Simulation summary

| Crystal | Symmetry | System | Theory | Remark | Mean electron effective mass [m_e] |
|---|---|---|---|---|---|
| Sc₆InAlN₈ | Pmmm | uniaxial [100] strain of -1.5% | PBE | - | 0.25 |
| Cs₄WTeO₆ | P3 | under +6.75% shear between [11̄00] and [112̄0] | LDA | doubtful | 3.37 |
| VCoSi | F4̄3m | - | r2SCAN | - | 0.39 |
| Al₃PAs₂ | P3m1 | - | PBE | - | 0.34 |
| CdZnAl₄O₈ | F4̄3m | - | PBE+D3(BJ) | - | 0.32 |
| Mg₂Cd₂SSeTe₂ | Pmm2 | - | PBEsol | - | 0.14 |
| LuScSi₂O₇ | C2 | - | WC | - | 1.96 |
| HfZr₃O₈ | Pmm2 | +2% (100) biaxial strain | PBEsol | - | 0.83 |